## single H₂O (molecular or dissociated into 2 OH) in a-InGaO (In:Ga = 2:1)
DD-PBE0 results
remark: a learned potential made the glass; not checked against measurements, and a related check on crystals missed
standard deviation over sites beside voids of the energy as two hydroxyls minus that as the intact molecule: 0.39 eV

## single H₂O (molecular or dissociated into 2 OH) in a-GaZnO (Ga:Zn = 1:1)
HSE06 hybrid DFT results
remark: a learned potential made the glass; not checked against measurements, and a related check on crystals missed
standard deviation over sites beside voids of the energy as two hydroxyls minus that as the intact molecule: 0.29 eV

## one added water molecule (whole or as two hydroxyls) in amorphous Ga-Zn oxide (Ga:Zn = 1:2)
HSE06 hybrid DFT results
remark: a learned potential made the glass; not checked against measurements, and a related check on crystals missed
standard deviation over sites beside voids of the energy as two hydroxyls minus that as the intact molecule: 0.24 eV